We ran SCAN on HfPtS3Te (P3m1, no. 156) and found that its near-Fermi-level density of states (DOS, window half-width ≈ 0.2 eV) is 0.161 states/eV per atom.
We ran TM on the Mg-Y-Cu compound MgYCu2 (Fm-3m, no. 225) and found that its near-Fermi-level density of states (DOS, window half-width ≈ 0.2 eV) is 0.797 states/eV per atom and its Fermi velocity averaged over the Fermi surface is 4.523 10⁵ m/s.
When Pt3Zn2Al (Cmmm) is calculated with vdW-DF-C09, the near-Fermi-level density of states (DOS, window half-width ≈ 0.2 eV) is 0.270 states/eV per atom.
We ran GGA-PBEsol on strontium rhodium antimonide (SrRhSb) (P63/mmc, no. 194) and found that its near-Fermi-level density of states (DOS, window half-width ≈ 0.2 eV) is 0.853 states/eV per atom, its direction-averaged ω_p is 4.432 eV, its intraband plasma frequency ω_p (E ∥ ab) is 5.150 eV, its ħω_p,c is 2.425 eV, its orientation-averaged ρλ product is 14.71 10⁻¹⁶ Ω m² and its ρλ perpendicular to the c-axis is 11.68 10⁻¹⁶ Ω m².
We ran HSE on scandium manganese gold carbide (Sc2MnAuC) (P4/mmm, no. 123) (at 4 GPa) (remark: not the ground state) and found that its near-Fermi-level density of states (DOS, window half-width ≈ 0.2 eV) is 0.293 states/eV per atom, its electron spin polarization in an energy window around E_F is 23.06 % and its largest local spin magnetic moment μ_spin is 3.597 μB.
When barium silver silicide (BaAgSi6) (P4/mmm, no. 123) is calculated with GGA-PBEsol (remark: doubtful), the near-Fermi-level density of states (DOS, window half-width ≈ 0.2 eV) is 0.359 states/eV per atom.
We ran GGA-PBEsol on Co4Ga3Ge (P4/mmm) and found that its near-Fermi-level density of states (DOS, window half-width ≈ 0.2 eV) is 0.544 states/eV per atom, its electron spin polarization in an energy window around E_F is 33.13 %, its shear modulus (VRH average) is 61.42 GPa, its Hill Young's modulus E_H is 166.6 GPa, its elastic stiffness coefficient c11 is 244.5 GPa and its elastic stiffness coefficient c12 is 169.5 GPa.
When Ga4NPAs2 (Amm2, no. 38) is calculated with GGA-PBEsol, the near-Fermi-level density of states (DOS, window half-width ≈ 0.2 eV) is 0.112 states/eV per atom.
We ran DFT-LDA on ordered Ge1.5Si1.5C (Pmm2, no. 25) (at 4.5 GPa) and found that its near-Fermi-level density of states (DOS, window half-width ≈ 0.2 eV) is 0.087 states/eV per atom.
We ran optB86b-vdW on Ta2Ru (P4/mmm) and found that its near-Fermi-level density of states (DOS, window half-width ≈ 0.2 eV) is 0.850 states/eV per atom.
We ran DFT-LDA on the Ta-Pd-Al compound TaPd6Al (P4/mmm, no. 123) and found that its near-Fermi-level density of states (DOS, window half-width ≈ 0.2 eV) is 0.123 states/eV per atom.
We ran rev-vdW-DF2 on the Mg-Ga compound MgGa2 (P-62m, no. 189) and found that its near-Fermi-level density of states (DOS, window half-width ≈ 0.2 eV) is 0.386 states/eV per atom.
We ran GGA-PBEsol on InGa2PSb2 (P3m1, no. 156) (at 2 GPa) and found that its near-Fermi-level density of states (DOS, window half-width ≈ 0.2 eV) is 0.090 states/eV per atom.
When MgPdZn (Amm2) is calculated with r²SCAN, the near-Fermi-level density of states (DOS, window half-width ≈ 0.2 eV) is 0.246 states/eV per atom, the direction-averaged ω_p is 6.143 eV and the orientation-averaged ρλ product is 12.85 10⁻¹⁶ Ω m².
We ran GGA-PBEsol on the W-Cr-Mo compound W2Cr3Mo (Amm2, no. 38) and found that its near-Fermi-level density of states (DOS, window half-width ≈ 0.2 eV) is 0.662 states/eV per atom.
When Zn5Cu4 (I4/mmm) (at 4 GPa) is calculated with r²SCAN, the near-Fermi-level density of states (DOS, window half-width ≈ 0.2 eV) is 0.200 states/eV per atom.
We ran r2SCAN+rVV10 on SnAgGe (F-43m) and found that its near-Fermi-level density of states (DOS, window half-width ≈ 0.2 eV) is 0.523 states/eV per atom.
When Zr3PdPtNiAl3 (P-6) is calculated with GGA-PBEsol, the near-Fermi-level density of states (DOS, window half-width ≈ 0.2 eV) is 0.386 states/eV per atom, the shear modulus (VRH average) is 70.27 GPa, the Hill Young's modulus E_H is 183.1 GPa, the elastic stiffness coefficient c11 is 246.6 GPa, the elastic stiffness coefficient c12 is 89.04 GPa and the elastic stiffness coefficient c13 is 132.9 GPa.
We ran HISS on NiPd3In2 (P-3m1) and found that its near-Fermi-level density of states (DOS, window half-width ≈ 0.2 eV) is 0.306 states/eV per atom.
When RuCuBi2O6 (R3) (at 6 GPa) is calculated with GGA-PBEsol (remark: not the ground state), the near-Fermi-level density of states (DOS, window half-width ≈ 0.2 eV) is 0.542 states/eV per atom, the electron spin polarization in an energy window around E_F is -11.11 % and the largest local spin magnetic moment μ_spin is 0.958 μB.
We ran r2SCAN-L on hafnium carbide (Hf2C) (P-3m1, no. 164) and found that its near-Fermi-level density of states (DOS, window half-width ≈ 0.2 eV) is 0.669 states/eV per atom and its Fermi velocity averaged over the Fermi surface is 3.352 10⁵ m/s.
We ran GGA-PBEsol on Sc4PAsBi2 (P2/m) (+3.6% shear strain between [010] and [001]) and found that its near-Fermi-level density of states (DOS, window half-width ≈ 0.2 eV) is 0.390 states/eV per atom, its strain-induced change in total energy is 3.831 meV/atom and its τ_shear is 1.539 GPa.
When the Mn-Pt compound MnPt5 (Cmmm, no. 65) is calculated with GGA-PBEsol, the near-Fermi-level density of states (DOS, window half-width ≈ 0.2 eV) is 1.056 states/eV per atom, the electron spin polarization in an energy window around E_F is 22.35 %, the shear modulus (VRH average) is 91.60 GPa, the Hill Young's modulus E_H is 245.6 GPa, the largest local spin magnetic moment μ_spin is 3.728 μB and the Voigt-Reuss-Hill Poisson ratio ν_VRH is 0.341.
We ran AM05+SOC on the Nb-V-Al compound Nb2V3Al (R-3m, no. 166) and found that its near-Fermi-level density of states (DOS, window half-width ≈ 0.2 eV) is 1.060 states/eV per atom.